DFT results

rhombohedral Ag3 Cr1 Ni3 O8 in #166 by PBE+U → formation energy -1.03 eV per atom
tetragonal Ge1 Mg1 O2 in #99 by rev-vdW-DF2 → formation energy -1.82 eV per atom
monoclinic Ge1 O7 Sc2 Si1 in #8 by DFT (PBEsol) → formation energy -2.93 eV per atom
cubic Ba1 Cd3 Se4 in #221 by PET-OMat-S (machine-learned potential) → formation energy -0.70 eV per atom
monoclinic Cd1 Mg1 O3 Zn1 in #8 by DFT (PBEsol) → formation energy -1.70 eV per atom
trigonal Ag4 Li2 O3 in #164 by DFT-LDA → formation energy -0.70 eV per atom
tetragonal Fe1 Ni1 Re1 Ti1 in #99 by TPSS (remark: doubtful: it includes the strain energy of another functional's geometry) → formation energy 0.00 eV per atom
orthorhombic ordered FeS0.25Te0.75 in #25 by r2SCAN meta-GGA (remark: doubtful: it includes the strain energy of another functional's geometry) → formation energy -0.08 eV per atom
rhombohedral N5 Nb2 Si2 Zr1 in #160 by DFT-LDA (remark: doubtful: it includes the strain energy of another functional's geometry) → formation energy -1.29 eV per atom
orthorhombic Cl2 O1 Pb1 Sn1 in #59 by DFT (PBEsol) → formation energy -1.19 eV per atom
tetragonal Bi1 Cs1 Nb2 O7 in #123 by DFT (PBEsol) → formation energy -2.29 eV per atom
Nb2Co3Si in P63/mmc by DFT (PBE) → formation energy -0.46 eV per atom
ScZnInC2 in P-4m2 by optB88-vdW → formation energy 0.44 eV per atom
orthorhombic Cd1 O6 Zn5 in #38 by r2SCAN+rVV10 (remark: doubtful: it includes the strain energy of another functional's geometry) → formation energy -1.28 eV per atom
rhombohedral Cd2 Ge1 O6 Sn1 in #146 by PBE+rVV10L (remark: doubtful: it includes the strain energy of another functional's geometry) → formation energy -1.45 eV per atom
tetragonal Ni1 Pt1 Ru3 Si5 in #99 by r2SCAN meta-GGA → formation energy -0.44 eV per atom
orthorhombic magnesium silicon arsenide in #33 by r2SCAN meta-GGA (remark: doubtful: it includes the strain energy of another functional's geometry) → formation energy -0.42 eV per atom
B2 MgAu in #221 by PET-MAD-S 1.6 (machine-learned potential) → formation energy -0.60 eV per atom
cubic Os1 Pb1 in #198 by DFT (PBEsol) → formation energy 1.07 eV per atom
trigonal C1 N2 Ta3 in #164 by LAK (remark: doubtful: it includes the strain energy of another functional's geometry) → formation energy -0.67 eV per atom
rhombohedral bismuth scandate in #161 by DFT (PBE) → formation energy -2.35 eV per atom
monoclinic Al6 Ga1 In1 N8 in #12 by DFT (PBEsol) → formation energy -0.96 eV per atom
tetragonal La2 Nb1 O6 Zn1 in #123 by DFT (PBEsol) → formation energy -2.74 eV per atom
monoclinic La1 O7 Si2 Y1 in #5 by SevenNet-0 (machine-learned potential) → formation energy -3.25 eV per atom